DFT-r2SCAN gives the (011) surface plane of Nb<sub>3</sub>N [No. 62] a specific surface energy of 2.74 J m⁻².
DFT-PBEsol gives Sc<sub>3</sub>Hf<sub>3</sub>Ru<sub>8</sub>Bi<sub>2</sub> [No. 221] a computed energy gap of 0.00 eV.